compound	space group	case	functional	remark	result
4H(a)-TaSe2	-	Ga atom occupying a Ta lattice site (site 3 of 3), 1 in 12	optB88-vdW	-	N(E) within ~0.4 eV of EF 0.595 states/eV per atom
Cd4HgS2Se3	R3m	(11-20) surface, 4.2 Å film	BLYP	-	IP 5.5 eV
Fr5Br2I3(1 1 0) surface	C2/m, No. 12	20.3 Å film	r²SCAN+rVV10	doubtful: it includes the strain energy of another functional's geometry	γ_surf 0.2 J/m2
Hf4ZrC2N3(1 1 0) surface	I4mm, No. 107	9.1 Å film	HISS	-	computed band gap 0.0 eV
Ir4NiCuGa2	P4/mmm, No. 123	-	MVS	-	N(E) within ~0.4 eV of EF 0.572 states/eV per atom; spin polarization around the Fermi energy -29.30 %; maximum spin magnetic moment on a single atom 1.040 μB
MgIn2HfO6	R3, No. 146	Ga atom occupying an In lattice site (site 1 of 2), 1 in 8	AM05	doubtful: it includes the strain energy of another functional's geometry	substitutional energy -0.5 eV
La6As2P3S	C2/m, No. 12	-	r²SCAN+D4	-	N(E) within ~0.4 eV of EF 0.218 states/eV per atom
HgAsP(11-20) surface	P3m1, No. 156	5.2 Å film	HSE	doubtful: this k-mesh is coarse for a metal	electron affinity 3.6 eV
TaW2Mo5	I4/mmm, No. 139	-	HSE	-	N(E) within ~0.4 eV of EF 0.383 states/eV per atom
Ta2VO6	C2/m, No. 12	-	CHGNet 0.3.0 (machine-learned potential)	-	softest optical mode frequency at q = 0 (negative if unstable) 82.75 cm^-1
SrCuSb	P4/nmm	-	DFT-LDA	-	N(E) within ~0.4 eV of EF 0.137 states/eV per atom
Ta4Co3IrGe4	R3m, No. 160	-	GGA-PBEsol	-	computed band gap 0.0 eV
MgNbCo2	P4/mmm	(110) surface, 4.3 Å film	r²SCAN	-	magnetic moment per atom 0.3 μ_B/atom
Sr2BaCd3Pb2Te8	C2/m, No. 12	-	SevenNet-l3i5 (machine-learned potential)	doubtful: the cell and its end members may not have kept one structure	alloy formation enthalpy from the P2/m parent compounds SrBa2PbTe4 and SrCd2PbTe4 32.01 meV/atom
BaScAuTe3(0 1 0) surface	P21/m, No. 11	13.0 Å film	HSE	-	average nearest-neighbour interatomic distance 2.867 Å; slab thickness between the outermost nuclei 12.31 Å; minimum atomic pair distance r_min 2.667 Å
Ru6Pt(11-20) surface	R-3m, No. 166	4.0 Å film	r²SCAN	doubtful	N(E) within ~0.2 eV of EF 1.242 states/eV per atom